First-principles data

formula	case	theory	remark	shortest P-Mo distance from the solute [Å]	Bader charge of the P solute [e]	Voronoi volume of the P solute [Å³]
P segregant at the N-terminated Mo(110)/WC-type TaN(0001) coincidence interface	most stable site, one solute atom per 1.05 nm², matched at 15:14 surface cells, rotated by 0.4°, TaN strained by 1.4% and -0.7%	DFT (r2SCAN)	an idealized interface, with no sites tried inside the TaN	2.57	-1.06	15.3